First-principles data

HSE06 predicts that the Na_Mg defect in cubic Cd1 Mg3 Te4 in P-43m (alloy with an ordered atomic arrangement) has a distance from the Na atom to its nearest neighbour, Te (charge +1) of 2.84 Å and a displacement of the Na atom from the lattice site (charge +1) of 0.80 Å.